Calculated properties

formula & symmetry & case & method & remark & result \\
\hline
SbAsTe$_{3}$ & C2/m, no. 12 & - & r2SCAN+rVV10 & - & D$_{calc}$ 6.12 g cm⁻³; formation energy with respect to competing phases 16 meV/atom; cohesive energy per atom 2.73 eV/atom \\
TcAu$_{2}$Tl$_{5}$ & P321, no. 150 & no spin & r²SCAN & - & ΔH$_{f}$ 0.04 eV/atom \\
CeHSe & I41md & (112) surface & r²SCAN & may be polar & surface energy per unit area 1.09 J/m^2 \\
Ba2Nb2O5 & P4/nmm & - & r²SCAN & - & D$_{calc}$ 6.51 g cm⁻³; formation energy with respect to competing phases 43 meV/atom; cohesive energy per atom 6.33 eV/atom; DOS(E$_{F}$) 0.23 per eV per atom \\
Al(PF$_{6}$)$_{3}$ & R32, no. 155 & - & r2SCAN+rVV10 & - & incompressibility 13 GPa \\
L10 PtHg & - & - & r²SCAN & - & incompressibility 164 GPa \\
FeBSe$_{3}$ & P$\bar{1}$, no. 2 & - & r2SCAN+rVV10 & - & ΔH$_{f}$ -0.23 eV/atom \\
KCoAs & P4/nmm, no. 129 & - & HSE06 & - & theoretical VBM–CBM gap 0.00 eV \\